Computed values

MoCo (space group No. 51)
functional: DFT-r2SCAN
density of states within about 0.2 eV of the Fermi level: 0.864 states/eV per atom
mean Fermi velocity: 4.049 10⁵ m/s

Ti2Sn (space group I4/mmm)
functional: HISS
density of states within about 0.2 eV of the Fermi level: 0.808 states/eV per atom
mean Fermi velocity: 2.241 10⁵ m/s

NbCoPdSi<sub>2</sub> (space group No. 119)
functional: r2SCAN+SOC
density of states within about 0.2 eV of the Fermi level: 0.451 states/eV per atom
largest spin moment on one atom: 1.004 μB
largest orbital moment on one atom, in size: 0.040 μB

Cu<sub>2</sub>Si (space group No. 71)
functional: DFT (LDA)
density of states within about 0.2 eV of the Fermi level: 0.254 states/eV per atom
mean Fermi velocity: 8.911 10⁵ m/s
energy relative to the P-62m structure: -11.92 meV/atom

CaPdAuP<sub>2</sub> (space group No. 119)
functional: WC
density of states within about 0.2 eV of the Fermi level: 0.253 states/eV per atom

ordered Pt<sub>3</sub>Te<sub>1.5</sub>Se<sub>0.5</sub> (space group No. 146)
functional: MS1
remark: doubtful
density of states within about 0.2 eV of the Fermi level: 0.301 states/eV per atom

SrNiCuAl (space group No. 160)
functional: DFT-r2SCAN
density of states within about 0.2 eV of the Fermi level: 0.524 states/eV per atom
mean Fermi velocity: 5.668 10⁵ m/s
Drude plasma energy (mean over directions): 5.451 eV
Drude plasma energy (in the basal plane): 6.380 eV
resistivity times mean free path, ρλ (mean over directions): 11.70 10⁻¹⁶ Ω m²
resistivity times mean free path, ρλ (in the basal plane): 8.772 10⁻¹⁶ Ω m²

CoCu<sub>2</sub>In<sub>2</sub> (space group No. 156), at a pressure of 4 GPa
functional: DFT-HSE06
density of states within about 0.2 eV of the Fermi level: 0.290 states/eV per atom

Sr<sub>2</sub>CuO<sub>3</sub> (space group No. 71), uniaxially strained by -1% along [001]
functional: DFT-HSE06
density of states within about 0.2 eV of the Fermi level: 0.086 states/eV per atom
energy relative to the unstrained cell: 0.768 meV/atom
uniaxial stress, positive in tension: -1.732 GPa

Ti<sub>2</sub>Ru<sub>3</sub>Ga (space group No. 123)
functional: DFT-r2SCAN
remark: doubtful
density of states within about 0.2 eV of the Fermi level: 0.430 states/eV per atom

PtNi5 (space group P-6m2)
functional: DFT (LDA)
density of states within about 0.2 eV of the Fermi level: 1.987 states/eV per atom
spin polarisation near the Fermi level: -79.70 %
largest spin moment on one atom: 0.643 μB

BaAgGa3 (space group I4mm), +1.6% biaxial strain in the (001) plane
functional: r2SCAN+D3(BJ)
density of states within about 0.2 eV of the Fermi level: 0.401 states/eV per atom
mean in-plane stress, positive in tension: 1.151 GPa

ReMoS3Te (space group P3m1), at 3 GPa
functional: rVV10
density of states within about 0.2 eV of the Fermi level: 0.380 states/eV per atom

SrLa<sub>2</sub>Cu (space group No. 99)
functional: HSE03
density of states within about 0.2 eV of the Fermi level: 1.021 states/eV per atom
mean Fermi velocity: 2.645 10⁵ m/s

Co<sub>4</sub>Al<sub>3</sub>Ge (space group No. 123)
functional: DFT-PBEsol
density of states within about 0.2 eV of the Fermi level: 0.526 states/eV per atom
spin polarisation near the Fermi level: 32.21 %
shear modulus (Hill average): 90.78 GPa
Young's modulus (Hill average): 235.2 GPa
elastic constant C11: 275.2 GPa
elastic constant C12: 150.7 GPa

Hf<sub>2</sub>ZrVN<sub>2</sub> (space group No. 6), cell parameters taken from Hf<sub>2</sub>TiVN<sub>2</sub>
functional: DFT-HSE06
density of states within about 0.2 eV of the Fermi level: 0.289 states/eV per atom

RbAgAsCl<sub>6</sub> (space group No. 5), cell parameters taken from KAgAsCl<sub>6</sub>
functional: DFT-PBEsol
remark: doubtful: the average over energy may be far from the value at the Fermi level itself, and can even change the other way
density of states within about 0.2 eV of the Fermi level: 0.553 states/eV per atom

Ta<sub>7</sub>In (space group No. 225), cell parameters taken from Zr<sub>7</sub>In
functional: DFT-r2SCAN
remark: doubtful: the average over energy may be far from the value at the Fermi level itself, and can even change the other way
density of states within about 0.2 eV of the Fermi level: 1.259 states/eV per atom

Zr2Ag3 (space group P4/nmm)
functional: r2SCAN+SOC
density of states within about 0.2 eV of the Fermi level: 0.599 states/eV per atom

Fe<sub>2</sub>Co (space group No. 164)
functional: DFT-r2SCAN
density of states within about 0.2 eV of the Fermi level: 0.340 states/eV per atom
spin polarisation near the Fermi level: -24.85 %
largest spin moment on one atom: 2.949 μB

PtAu<sub>3</sub> (space group No. 221), cell parameters taken from PtPd<sub>3</sub>
functional: DFT (LDA)
density of states within about 0.2 eV of the Fermi level: 0.434 states/eV per atom
mean Fermi velocity: 7.585 10⁵ m/s

Ag3AuSe2 (space group R32), -2% uniaxial strain along [11-20]
functional: optB86b-vdW
density of states within about 0.2 eV of the Fermi level: 0.069 states/eV per atom

YZrN<sub>2</sub> (space group No. 166)
functional: DFT-HSE06
density of states within about 0.2 eV of the Fermi level: 0.205 states/eV per atom
mean Fermi velocity: 9.307 10⁵ m/s

A15 Cr3Pt (space group Pm-3n)
functional: DFT-PBEsol
density of states within about 0.2 eV of the Fermi level: 1.473 states/eV per atom

Heusler MnCo<sub>2</sub>Si
functional: DFT-r2SCAN
density of states within about 0.2 eV of the Fermi level: 0.279 states/eV per atom
mean Fermi velocity: 5.636 10⁵ m/s
spin polarisation near the Fermi level: 99.04 %
largest spin moment on one atom: 3.149 μB
experiment: ordered moment = 3.6 μB (L21, for Mn)

HfTaB<sub>2</sub> (space group No. 38)
functional: WC
density of states within about 0.2 eV of the Fermi level: 0.315 states/eV per atom
mean Fermi velocity: 5.656 10⁵ m/s

ZrZnAg (space group No. 107)
functional: AM05
density of states within about 0.2 eV of the Fermi level: 0.921 states/eV per atom
mean Fermi velocity: 4.218 10⁵ m/s

Ba<sub>2</sub>YS<sub>3</sub> (space group No. 164)
functional: HSEsol
density of states within about 0.2 eV of the Fermi level: 0.275 states/eV per atom

AlZr<sub>2</sub>Ti (space group No. 123), cell parameters taken from MgZr<sub>2</sub>Ti
functional: TPSS
density of states within about 0.2 eV of the Fermi level: 1.227 states/eV per atom
mean Fermi velocity: 2.460 10⁵ m/s

MgIr<sub>3</sub> (space group No. 44), at a pressure of 6 GPa
functional: DFT-r2SCAN
density of states within about 0.2 eV of the Fermi level: 0.428 states/eV per atom
mean Fermi velocity: 6.004 10⁵ m/s

YRu<sub>2</sub>GeSi (space group No. 107), +1% isotropic strain within the (001) plane
functional: rMS-RPBEl
remark: doubtful: the average over energy may be far from the value at the Fermi level itself, and can even change the other way
density of states within about 0.2 eV of the Fermi level: 0.478 states/eV per atom

CsCl-type LuPd
functional: WC
density of states within about 0.2 eV of the Fermi level: 0.537 states/eV per atom
mean Fermi velocity: 8.025 10⁵ m/s